Simulation summary

Within HSE06, interstitial Zn in wurtzite GaN (P63mc) (remark: this charge state isn't settled) is found to have a d_min(Zn–N), q = +2 of 1.99 Å.